Relaxed structures from a DFT study of interstitial H near the interface of h-BN on monolayer WSe2

They can include metastable forms and reference structures, such as a clean host or a free molecule. Learned potentials proposed many of the starting structures, and made any amorphous part.

A periodic cell (B84HN84Se32W16, net moment 1 μB), relaxed in r2SCAN+rVV10:
217
Lattice="13.1978 0 0 0 11.4296 0 0 0 16.7688" pbc="T T T"
H 7.47 10.177 0.459
Se 6.412 9.572 1.463
Se 1.395 0.948 1.588
Se 4.682 0.965 1.571
Se 8.002 0.976 1.573
Se 11.299 0.961 1.578
Se 3.038 3.821 1.584
Se 6.341 3.823 1.581
Se 9.645 3.82 1.579
Se 12.944 3.814 1.584
Se 1.395 6.674 1.598
Se 4.684 6.685 1.601
Se 7.992 6.665 1.57
Se 11.297 6.669 1.582
Se 3.054 9.515 1.603
Se 9.666 9.528 1.577
Se 12.947 9.528 1.586
W 6.347 0.004 3.215
W 9.646 0.008 3.238
W 1.393 2.859 3.249
W 4.692 2.864 3.243
W 7.995 2.87 3.245
W 11.292 2.864 3.247
W 6.342 5.729 3.247
W 9.642 5.723 3.243
W 7.992 8.584 3.217
W 3.052 11.427 3.249
W 12.939 0.002 3.25
W 3.042 5.713 3.262
W 12.941 5.716 3.254
W 1.389 8.581 3.264
W 4.654 8.552 3.314
W 11.299 8.573 3.252
Se 1.395 0.952 4.911
Se 4.705 0.955 4.901
Se 7.984 0.951 4.897
Se 11.288 0.959 4.912
Se 3.04 3.804 4.918
Se 6.344 3.817 4.908
Se 9.639 3.82 4.911
Se 12.941 3.809 4.915
Se 4.687 6.644 4.946
Se 1.389 6.669 4.924
Se 7.993 6.686 4.901
Se 11.286 6.668 4.916
Se 3.023 9.536 4.947
Se 6.344 9.535 4.888
Se 9.632 9.528 4.899
Se 12.931 9.533 4.924
B 6.827 1.076 8.347
N 5.884 2.165 8.342
N 12.483 2.165 8.349
B 6.355 3.525 8.345
N 7.77 3.797 8.342
B 10.597 4.341 8.349
B 8.24 5.158 8.344
N 3.056 5.431 8.348
N 9.655 5.431 8.337
N 9.183 7.879 8.34
B 9.654 9.24 8.342
N 4.47 9.512 8.348
N 11.069 9.512 8.345
B 7.298 10.056 8.341
N 8.711 10.329 8.345
B 4.941 10.873 8.346
B 11.54 10.873 8.348
N 6.355 11.145 8.333
N 12.954 11.145 8.344
B 2.584 0.26 8.372
B 9.183 0.26 8.361
N 3.998 0.531 8.364
N 10.596 0.531 8.362
B 0.228 1.076 8.358
N 1.642 1.349 8.383
N 8.241 1.349 8.369
B 4.47 1.892 8.357
B 11.069 1.892 8.357
B 2.113 2.709 8.368
B 8.712 2.708 8.357
N 3.528 2.98 8.364
N 10.127 2.98 8.357
B 12.954 3.525 8.352
N 1.171 3.797 8.354
B 3.998 4.341 8.354
N 5.412 4.614 8.354
N 12.011 4.614 8.357
B 1.641 5.158 8.357
B 5.883 5.975 8.368
B 12.482 5.975 8.373
N 0.698 6.246 8.375
N 7.297 6.246 8.36
B 3.528 6.791 8.362
B 10.127 6.791 8.351
N 4.941 7.064 8.383
N 11.54 7.064 8.38
B 1.17 7.607 8.367
B 7.769 7.607 8.351
N 2.584 7.879 8.356
B 5.413 8.423 8.362
B 12.012 8.423 8.365
N 0.228 8.695 8.367
N 6.827 8.695 8.353
B 3.055 9.24 8.355
B 0.699 10.056 8.357
N 2.112 10.329 8.363
N 2.584 0.263 11.624
N 9.183 0.263 11.608
B 3.998 0.535 11.619
B 10.597 0.535 11.614
N 0.227 1.079 11.626
N 6.826 1.08 11.609
B 1.641 1.352 11.626
B 8.24 1.352 11.61
N 4.469 1.896 11.619
N 11.068 1.896 11.619
B 5.883 2.168 11.615
B 12.482 2.168 11.625
N 2.113 2.713 11.628
N 8.712 2.713 11.614
B 3.527 2.985 11.625
B 10.126 2.985 11.618
N 6.355 3.529 11.617
N 12.954 3.529 11.628
B 1.17 3.801 11.63
B 7.769 3.801 11.616
N 3.998 4.345 11.626
N 10.597 4.345 11.622
B 5.412 4.617 11.621
B 12.011 4.617 11.626
N 1.641 5.162 11.631
N 8.24 5.162 11.617
B 3.055 5.434 11.628
B 9.654 5.434 11.618
N 5.883 5.978 11.619
N 12.482 5.978 11.627
B 7.298 6.25 11.615
B 0.699 6.25 11.63
N 3.527 6.794 11.626
N 10.125 6.794 11.618
B 4.941 7.066 11.62
B 11.54 7.066 11.622
N 1.17 7.611 11.629
N 7.769 7.611 11.611
B 2.584 7.883 11.626
B 9.183 7.883 11.612
N 5.412 8.427 11.615
N 12.011 8.427 11.622
B 0.227 8.699 11.626
B 6.826 8.699 11.609
N 3.055 9.243 11.623
N 9.654 9.243 11.609
B 4.469 9.516 11.617
B 11.068 9.516 11.616
N 0.699 10.06 11.626
N 7.298 10.06 11.606
B 2.113 10.332 11.624
B 8.712 10.332 11.607
N 4.941 10.876 11.613
N 11.54 10.876 11.618
B 6.355 11.149 11.608
B 12.954 11.149 11.623
B 9.189 0.262 14.842
N 8.247 1.35 14.843
N 6.832 8.696 14.848
B 7.304 10.058 14.838
N 8.718 10.33 14.831
B 2.589 0.261 14.88
N 4.003 0.532 14.869
N 10.602 0.533 14.866
B 0.234 1.077 14.899
B 6.833 1.078 14.86
N 1.647 1.35 14.877
B 4.475 1.893 14.881
B 11.075 1.893 14.886
N 5.89 2.166 14.886
N 12.488 2.166 14.906
B 2.119 2.71 14.893
B 8.718 2.71 14.874
N 3.533 2.981 14.891
N 10.132 2.981 14.885
B 6.361 3.527 14.893
B 12.96 3.527 14.909
N 1.176 3.798 14.911
N 7.775 3.798 14.895
B 4.004 4.343 14.903
B 10.603 4.343 14.9
N 5.418 4.615 14.895
N 12.016 4.615 14.902
B 1.647 5.159 14.911
B 8.246 5.159 14.893
N 3.061 5.432 14.917
N 9.66 5.432 14.905
B 5.889 5.976 14.876
B 12.488 5.976 14.888
N 0.704 6.247 14.895
N 7.303 6.247 14.872
B 3.533 6.792 14.899
B 10.132 6.792 14.886
N 4.947 7.065 14.866
N 11.546 7.065 14.871
B 1.176 7.608 14.9
B 7.775 7.607 14.864
N 2.59 7.88 14.908
N 9.189 7.881 14.877
B 5.417 8.424 14.863
B 12.018 8.424 14.882
N 0.234 8.696 14.893
B 3.061 9.241 14.897
B 9.661 9.241 14.862
N 4.475 9.513 14.88
N 11.075 9.513 14.882
B 0.704 10.057 14.902
N 2.118 10.33 14.897
B 4.945 10.874 14.868
B 11.546 10.874 14.887
N 6.36 11.147 14.855
N 12.959 11.146 14.909

A periodic cell (B84HN84Se32W16, charge +1), relaxed in r2SCAN+rVV10:
217
Lattice="13.1978 0 0 0 11.4296 0 0 0 16.7688" pbc="T T T"
Se 1.38 1.304 1.587
Se 4.682 1.308 1.587
Se 7.981 1.303 1.585
Se 11.281 1.302 1.584
Se 3.031 4.161 1.585
Se 6.336 4.16 1.584
Se 9.633 4.159 1.581
Se 12.933 4.159 1.583
Se 1.38 7.016 1.585
Se 4.68 7.015 1.59
Se 7.983 7.017 1.583
Se 11.279 7.016 1.583
Se 3.031 9.879 1.602
Se 6.335 9.878 1.593
Se 9.636 9.873 1.584
Se 12.929 9.874 1.584
W 9.632 0.349 3.248
W 12.931 0.349 3.25
W 1.383 3.208 3.25
W 4.685 3.211 3.25
W 7.985 3.208 3.248
W 11.283 3.208 3.248
W 6.335 6.065 3.249
W 9.631 6.063 3.247
W 12.931 6.064 3.248
W 7.987 8.92 3.25
W 11.283 8.921 3.248
W 3.034 0.359 3.254
W 6.331 0.355 3.252
W 3.029 6.065 3.251
W 1.378 8.918 3.252
W 4.686 8.92 3.258
Se 1.379 1.304 4.917
Se 4.683 1.308 4.919
Se 7.982 1.304 4.915
Se 11.28 1.303 4.913
Se 3.032 4.16 4.916
Se 6.337 4.16 4.915
Se 9.632 4.16 4.914
Se 12.932 4.16 4.915
Se 1.379 7.016 4.917
Se 4.681 7.014 4.917
Se 7.983 7.017 4.915
Se 11.278 7.016 4.913
Se 3.033 9.876 4.916
Se 6.336 9.876 4.917
Se 9.636 9.873 4.915
Se 12.928 9.874 4.917
B 11.072 1.798 8.347
N 12.486 2.071 8.347
N 10.129 2.886 8.346
B 12.957 3.432 8.348
N 1.174 3.703 8.344
N 7.773 3.703 8.342
B 10.6 4.248 8.349
B 1.645 5.064 8.349
B 8.244 5.064 8.345
N 9.658 5.337 8.348
N 9.187 7.786 8.35
N 11.072 9.418 8.343
B 11.543 10.779 8.347
B 2.587 0.166 8.375
B 9.186 0.166 8.368
N 4.001 0.437 8.366
N 10.6 0.437 8.354
B 0.231 0.983 8.363
B 6.83 0.983 8.366
N 1.645 1.254 8.387
N 8.244 1.254 8.383
B 4.473 1.798 8.356
N 5.887 2.071 8.353
B 2.116 2.614 8.361
B 8.715 2.614 8.356
N 3.53 2.886 8.354
B 6.358 3.432 8.351
B 4.001 4.248 8.356
N 5.415 4.52 8.364
N 12.014 4.52 8.358
N 3.059 5.337 8.356
B 5.886 5.88 8.372
B 12.485 5.88 8.366
N 0.702 6.152 8.357
N 7.3 6.152 8.358
B 3.531 6.697 8.369
B 10.13 6.697 8.36
N 4.945 6.969 8.392
N 11.543 6.969 8.381
B 1.173 7.513 8.355
B 7.773 7.513 8.354
N 2.588 7.786 8.358
B 5.416 8.329 8.368
B 12.014 8.329 8.358
N 0.231 8.601 8.353
N 6.83 8.601 8.358
B 3.058 9.146 8.36
B 9.657 9.146 8.35
N 4.473 9.418 8.358
B 0.702 9.963 8.358
B 7.301 9.963 8.359
N 2.115 10.235 8.371
N 8.714 10.235 8.364
B 4.944 10.779 8.357
N 6.358 11.052 8.361
N 12.957 11.052 8.353
N 2.586 0.167 11.638
N 9.185 0.168 11.62
B 3.999 0.441 11.634
B 10.6 0.44 11.613
N 0.229 0.984 11.621
N 6.828 0.984 11.627
B 1.642 1.257 11.621
B 8.243 1.257 11.615
N 4.471 1.8 11.629
N 11.07 1.801 11.615
B 5.886 2.073 11.619
B 12.484 2.073 11.613
N 2.115 2.617 11.622
N 8.713 2.617 11.614
B 3.528 2.889 11.618
B 10.128 2.889 11.61
N 6.357 3.433 11.617
N 12.956 3.433 11.616
B 1.171 3.705 11.615
B 7.771 3.705 11.611
N 4 4.249 11.621
N 10.599 4.25 11.613
B 5.414 4.521 11.617
B 12.013 4.522 11.611
N 1.643 5.066 11.621
N 8.242 5.066 11.616
B 3.056 5.337 11.62
B 9.657 5.338 11.611
N 5.885 5.882 11.628
N 12.485 5.882 11.616
B 0.7 6.154 11.617
B 7.3 6.154 11.619
N 3.529 6.699 11.637
N 10.128 6.699 11.615
B 4.943 6.969 11.633
B 11.542 6.971 11.612
N 1.172 7.515 11.629
N 7.771 7.515 11.628
B 2.585 7.786 11.634
B 9.186 7.787 11.617
N 12.014 8.332 11.618
B 0.229 8.604 11.621
B 6.83 8.604 11.633
N 9.657 9.148 11.62
B 4.472 9.42 11.642
B 11.071 9.421 11.614
N 0.701 9.965 11.63
N 7.3 9.964 11.637
B 2.113 10.238 11.634
B 8.716 10.237 11.62
N 11.542 10.781 11.617
B 6.359 11.054 11.633
B 12.955 11.054 11.618
N 5.414 8.332 11.655
N 3.058 9.148 11.656
N 4.943 10.78 11.655
N 8.247 1.252 14.846
B 2.582 0.169 14.881
B 9.188 0.164 14.868
N 4.004 0.438 14.893
N 10.599 0.432 14.882
B 0.229 0.979 14.875
B 6.84 0.993 14.863
N 1.649 1.249 14.86
B 4.479 1.811 14.873
B 11.073 1.794 14.888
N 5.89 2.07 14.872
N 12.489 2.066 14.891
B 2.118 2.614 14.876
B 8.721 2.612 14.871
N 3.533 2.887 14.876
N 10.132 2.882 14.888
B 6.365 3.431 14.871
B 12.958 3.427 14.889
N 1.177 3.7 14.893
N 7.776 3.699 14.882
B 4.005 4.247 14.873
B 10.603 4.242 14.883
N 5.418 4.517 14.859
N 12.016 4.514 14.878
B 1.644 5.059 14.886
B 8.251 5.056 14.88
N 3.062 5.338 14.886
N 9.661 5.331 14.881
B 5.898 5.866 14.854
B 12.483 5.873 14.864
N 0.701 6.146 14.873
N 7.304 6.146 14.869
B 3.529 6.688 14.888
B 10.133 6.689 14.869
N 4.949 6.965 14.866
N 11.544 6.963 14.851
B 1.158 7.504 14.877
B 7.786 7.498 14.878
N 2.585 7.783 14.903
N 9.19 7.78 14.88
B 12.009 8.322 14.871
N 0.228 8.597 14.876
N 6.833 8.595 14.905
B 9.659 9.14 14.885
N 11.07 9.413 14.889
B 0.685 9.958 14.873
B 7.31 9.96 14.901
N 2.112 10.231 14.888
N 8.712 10.23 14.882
B 11.539 10.774 14.885
N 12.955 11.048 14.877
N 6.36 11.052 14.898
B 5.458 8.279 14.951
B 2.996 9.132 14.957
B 4.966 10.836 14.958
N 4.474 9.414 15.233
H 4.463 9.421 16.279

A periodic cell (B84HN84Se32W16, charge +1), relaxed in r2SCAN+rVV10:
217
Lattice="13.1978 0 0 0 11.4296 0 0 0 16.7688" pbc="T T T"
Se 1.802 0.27 1.584
Se 5.1 0.272 1.587
Se 8.401 0.275 1.587
Se 11.699 0.268 1.583
Se 0.151 3.126 1.58
Se 3.45 3.127 1.583
Se 6.749 3.129 1.586
Se 10.052 3.127 1.582
Se 1.801 5.983 1.582
Se 5.099 5.985 1.586
Se 8.402 5.982 1.585
Se 11.7 5.986 1.582
Se 0.152 8.841 1.582
Se 3.447 8.842 1.586
Se 6.751 8.843 1.634
Se 10.052 8.842 1.586
W 1.801 2.175 3.247
W 5.1 2.176 3.25
W 8.403 2.177 3.249
W 11.701 2.174 3.246
W 0.152 5.031 3.246
W 3.451 5.032 3.248
W 10.052 5.032 3.248
W 1.801 7.889 3.248
W 11.701 7.89 3.248
W 0.153 10.746 3.247
W 6.751 5.035 3.252
W 5.086 7.882 3.259
W 8.416 7.88 3.258
W 3.452 10.747 3.252
W 10.05 10.747 3.251
W 6.752 10.766 3.26
Se 1.799 0.272 4.913
Se 5.097 0.275 4.921
Se 8.405 0.277 4.921
Se 11.702 0.27 4.913
Se 0.15 3.126 4.912
Se 3.448 3.127 4.914
Se 6.75 3.127 4.915
Se 10.053 3.127 4.913
Se 1.799 5.983 4.913
Se 5.097 5.981 4.921
Se 8.404 5.978 4.92
Se 11.701 5.985 4.913
Se 0.152 8.841 4.913
Se 3.443 8.842 4.921
Se 6.751 8.842 4.913
Se 10.056 8.842 4.92
B 2.465 0.464 8.349
N 10.477 0.737 8.35
B 0.108 1.28 8.341
B 6.707 1.281 8.349
N 1.522 1.553 8.344
N 8.121 1.554 8.35
N 12.363 2.369 8.343
B 12.835 3.729 8.345
N 1.052 4.003 8.347
N 11.892 4.818 8.349
B 1.522 5.363 8.346
B 12.363 6.179 8.346
N 0.579 6.451 8.347
B 3.407 6.995 8.348
B 10.007 6.995 8.347
N 11.421 7.268 8.346
B 11.421 11.078 8.349
N 12.835 11.349 8.348
B 9.064 0.464 8.352
N 3.878 0.737 8.353
B 4.35 2.097 8.363
B 10.949 2.097 8.358
N 5.764 2.369 8.351
B 1.994 2.914 8.358
B 8.593 2.914 8.362
N 3.408 3.186 8.383
N 10.007 3.186 8.382
B 6.236 3.73 8.352
N 7.65 4.003 8.353
B 3.879 4.545 8.364
B 10.478 4.545 8.362
N 5.293 4.818 8.357
B 8.122 5.363 8.353
N 2.937 5.635 8.35
N 9.536 5.635 8.352
B 5.764 6.179 8.354
N 7.178 6.451 8.358
N 4.822 7.268 8.354
B 1.05 7.812 8.36
B 7.649 7.812 8.369
N 2.464 8.083 8.351
N 9.063 8.084 8.355
B 5.293 8.629 8.37
B 11.893 8.629 8.361
N 0.108 8.9 8.383
N 6.707 8.9 8.396
B 2.936 9.444 8.353
B 9.536 9.444 8.355
N 4.351 9.717 8.359
N 10.95 9.717 8.353
B 0.58 10.26 8.362
B 7.179 10.261 8.372
N 1.994 10.532 8.354
N 8.593 10.532 8.361
B 4.822 11.078 8.355
N 6.237 11.349 8.358
N 2.463 0.468 11.617
N 9.062 0.467 11.622
B 3.876 0.741 11.616
B 10.477 0.74 11.612
N 0.106 1.284 11.612
N 6.705 1.284 11.622
B 1.52 1.557 11.61
B 8.119 1.556 11.614
N 4.348 2.1 11.616
N 10.947 2.1 11.611
B 5.761 2.373 11.612
B 12.362 2.373 11.608
N 1.991 2.917 11.613
N 8.59 2.917 11.613
B 3.405 3.189 11.61
B 10.005 3.189 11.608
N 6.234 3.733 11.615
N 12.833 3.733 11.611
B 1.048 4.005 11.609
B 7.648 4.004 11.611
N 3.877 4.55 11.615
N 10.476 4.55 11.612
B 5.29 4.82 11.614
B 11.89 4.822 11.608
N 1.52 5.366 11.612
N 8.119 5.366 11.621
B 2.933 5.637 11.612
B 9.534 5.638 11.614
N 5.762 6.182 11.63
N 12.361 6.183 11.612
B 0.578 6.455 11.609
B 7.176 6.452 11.626
N 3.406 6.999 11.623
N 10.005 6.999 11.622
B 4.819 7.269 11.627
B 11.42 7.271 11.612
N 1.049 7.815 11.614
N 7.648 7.815 11.649
B 2.462 8.087 11.616
B 9.064 8.087 11.627
N 5.291 8.632 11.65
N 11.89 8.632 11.615
B 0.107 8.904 11.61
B 6.705 8.904 11.634
N 2.935 9.448 11.624
N 9.533 9.448 11.63
B 4.347 9.721 11.628
B 10.949 9.721 11.615
N 0.578 10.265 11.614
N 7.176 10.264 11.649
B 1.991 10.537 11.614
B 8.592 10.537 11.627
N 4.82 11.081 11.632
N 11.419 11.081 11.615
B 6.233 11.354 11.627
B 12.833 11.354 11.61
N 3.41 3.185 14.85
N 10.009 3.184 14.843
N 0.105 8.899 14.847
B 2.461 0.464 14.882
B 9.072 0.477 14.866
N 3.88 0.735 14.881
N 10.479 0.737 14.873
B 0.109 1.279 14.89
B 6.711 1.296 14.866
N 1.523 1.551 14.889
N 8.123 1.555 14.867
B 4.35 2.1 14.865
B 10.954 2.098 14.867
N 5.765 2.373 14.869
N 12.365 2.367 14.888
B 1.994 2.912 14.875
B 8.6 2.916 14.855
B 6.239 3.732 14.868
B 12.837 3.727 14.886
N 1.053 4 14.886
N 7.653 4.001 14.862
B 3.877 4.544 14.863
B 10.485 4.541 14.86
N 5.295 4.821 14.872
N 11.895 4.815 14.879
B 1.519 5.359 14.88
B 8.132 5.351 14.861
N 2.936 5.632 14.872
N 9.539 5.631 14.865
B 5.761 6.172 14.881
B 12.366 6.174 14.879
N 0.579 6.449 14.88
N 7.181 6.448 14.875
B 3.392 6.989 14.87
B 10.02 6.984 14.868
N 4.817 7.267 14.882
N 11.423 7.265 14.874
B 1.043 7.809 14.864
B 7.69 7.766 14.911
N 2.46 8.082 14.87
N 9.067 8.079 14.879
B 5.233 8.617 14.915
B 11.893 8.625 14.865
B 2.919 9.443 14.867
B 9.544 9.445 14.882
N 4.346 9.717 14.879
N 10.947 9.716 14.879
B 0.575 10.259 14.866
B 7.199 10.319 14.913
N 1.99 10.532 14.872
N 8.595 10.536 14.876
B 4.816 11.085 14.884
B 11.422 11.079 14.879
N 12.834 11.348 14.883
N 6.238 11.354 14.878
N 6.707 8.901 15.152
H 6.712 8.894 16.219

A periodic cell (B84HN84Se32W16, charge +1), relaxed in r2SCAN+rVV10:
217
Lattice="13.1978 0 0 0 11.4296 0 0 0 16.7688" pbc="T T T"
Se 1.866 0.179 1.583
Se 5.164 0.18 1.587
Se 8.466 0.183 1.587
Se 11.763 0.175 1.583
Se 0.216 3.033 1.579
Se 3.516 3.035 1.583
Se 6.815 3.037 1.585
Se 10.118 3.034 1.582
Se 1.865 5.891 1.582
Se 5.163 5.894 1.586
Se 8.466 5.889 1.585
Se 11.765 5.894 1.581
Se 0.218 8.748 1.582
Se 3.513 8.75 1.586
Se 10.117 8.75 1.584
Se 6.816 8.751 1.632
W 1.866 2.084 3.246
W 5.165 2.083 3.249
W 8.469 2.086 3.249
W 11.767 2.081 3.246
W 0.216 4.938 3.245
W 3.516 4.939 3.248
W 10.117 4.939 3.247
W 1.867 7.796 3.248
W 11.767 7.798 3.247
W 0.218 10.653 3.247
W 6.815 4.943 3.251
W 5.152 7.791 3.259
W 8.482 7.788 3.257
W 3.516 10.655 3.251
W 6.816 10.673 3.26
W 10.114 10.654 3.251
Se 1.863 0.181 4.913
Se 5.161 0.183 4.921
Se 8.47 0.186 4.92
Se 11.766 0.177 4.912
Se 0.216 3.034 4.912
Se 3.515 3.035 4.913
Se 6.816 3.036 4.914
Se 10.12 3.035 4.913
Se 1.863 5.89 4.912
Se 5.162 5.89 4.92
Se 8.468 5.886 4.919
Se 11.766 5.894 4.912
Se 0.218 8.748 4.913
Se 6.818 8.749 4.912
Se 10.121 8.749 4.92
Se 3.509 8.75 4.92
B 2.442 0.491 8.348
N 10.455 0.764 8.347
B 0.086 1.308 8.341
B 6.685 1.308 8.349
N 1.5 1.581 8.341
N 8.099 1.581 8.347
N 12.34 2.396 8.343
B 12.812 3.757 8.345
N 1.029 4.03 8.345
B 1.5 5.39 8.347
B 12.341 6.206 8.345
N 0.556 6.479 8.344
B 3.385 7.023 8.348
B 9.984 7.023 8.347
N 11.398 7.295 8.343
B 11.399 11.105 8.349
B 9.041 0.492 8.351
N 3.856 0.764 8.351
B 4.327 2.125 8.361
B 10.926 2.125 8.356
N 5.741 2.396 8.35
B 1.972 2.941 8.355
B 8.571 2.942 8.359
N 3.385 3.213 8.381
N 9.984 3.213 8.38
B 6.213 3.757 8.352
N 7.628 4.03 8.352
B 3.857 4.573 8.367
B 10.456 4.573 8.364
N 5.271 4.845 8.361
N 11.87 4.845 8.353
B 8.099 5.39 8.353
N 2.915 5.662 8.354
N 9.514 5.662 8.356
B 5.742 6.206 8.354
N 7.156 6.479 8.355
N 4.799 7.296 8.351
B 1.027 7.84 8.358
B 7.627 7.84 8.367
N 2.442 8.111 8.35
N 9.041 8.111 8.354
B 5.271 8.656 8.367
B 11.87 8.656 8.358
N 0.085 8.928 8.381
N 6.684 8.928 8.395
B 2.914 9.472 8.354
B 9.513 9.472 8.355
N 4.328 9.745 8.358
N 10.927 9.745 8.352
B 0.557 10.288 8.365
B 7.156 10.288 8.374
N 1.971 10.56 8.358
N 8.57 10.56 8.364
B 4.799 11.105 8.356
N 6.214 11.377 8.363
N 12.813 11.377 8.352
N 2.441 0.495 11.617
N 9.04 0.495 11.622
B 3.854 0.768 11.617
B 10.455 0.768 11.611
N 0.084 1.312 11.612
N 6.683 1.311 11.622
B 1.498 1.584 11.611
B 8.098 1.584 11.614
N 4.326 2.128 11.616
N 10.925 2.128 11.611
B 5.74 2.4 11.612
B 12.34 2.4 11.608
N 1.97 2.944 11.613
N 8.568 2.944 11.612
B 3.383 3.216 11.61
B 9.983 3.216 11.607
N 6.212 3.76 11.615
N 12.811 3.761 11.611
B 1.027 4.033 11.609
B 7.626 4.032 11.61
N 3.855 4.577 11.615
N 10.454 4.577 11.611
B 5.268 4.848 11.614
B 11.868 4.849 11.607
N 1.498 5.394 11.612
N 8.097 5.393 11.62
B 2.912 5.665 11.612
B 9.512 5.665 11.613
N 5.74 6.21 11.629
N 12.34 6.21 11.611
B 0.556 6.482 11.609
B 7.154 6.48 11.626
N 3.384 7.026 11.623
N 9.983 7.026 11.621
B 4.797 7.297 11.627
B 11.398 7.298 11.611
N 1.028 7.843 11.614
N 7.626 7.843 11.649
B 2.44 8.115 11.616
B 9.042 8.115 11.627
N 11.868 8.659 11.615
B 0.085 8.931 11.61
B 6.683 8.931 11.635
N 2.913 9.476 11.624
N 9.511 9.475 11.63
B 4.325 9.749 11.629
B 10.927 9.748 11.615
N 0.556 10.292 11.614
N 7.155 10.291 11.65
B 1.969 10.565 11.614
B 8.571 10.565 11.627
N 4.798 11.108 11.632
N 11.397 11.108 11.615
B 6.211 11.382 11.628
B 12.812 11.381 11.61
N 5.27 8.659 11.65
N 9.989 3.211 14.843
N 0.084 8.925 14.848
B 2.441 0.49 14.883
B 9.052 0.504 14.867
N 3.86 0.762 14.884
N 10.459 0.764 14.875
B 0.088 1.306 14.889
B 6.691 1.323 14.866
N 1.503 1.578 14.893
N 8.103 1.582 14.869
B 4.329 2.126 14.867
B 10.933 2.125 14.868
N 5.745 2.399 14.868
N 12.344 2.393 14.888
B 1.973 2.939 14.877
B 8.579 2.942 14.856
N 3.389 3.212 14.851
B 6.218 3.758 14.866
B 12.816 3.753 14.885
N 1.032 4.026 14.887
N 7.632 4.028 14.861
B 3.857 4.571 14.86
B 10.464 4.567 14.856
N 5.274 4.847 14.867
N 11.874 4.841 14.874
B 1.499 5.385 14.88
B 8.111 5.377 14.858
N 2.915 5.659 14.868
N 9.519 5.658 14.858
B 5.741 6.198 14.88
B 12.345 6.2 14.878
N 0.558 6.475 14.882
N 7.161 6.475 14.874
B 3.371 7.016 14.869
B 9.999 7.01 14.866
N 4.796 7.294 14.884
N 11.402 7.291 14.876
B 1.023 7.835 14.865
B 7.669 7.792 14.909
N 2.44 8.108 14.87
N 9.046 8.106 14.876
B 5.212 8.644 14.918
B 11.872 8.652 14.867
B 2.898 9.469 14.867
B 9.524 9.472 14.88
N 4.325 9.743 14.88
N 10.926 9.742 14.879
B 0.554 10.286 14.863
B 7.178 10.345 14.911
N 1.97 10.558 14.868
N 8.574 10.562 14.873
B 4.795 11.111 14.884
B 11.402 11.105 14.879
N 6.218 11.381 14.875
N 12.813 11.374 14.88
N 6.687 8.927 15.153
H 6.699 8.915 16.218
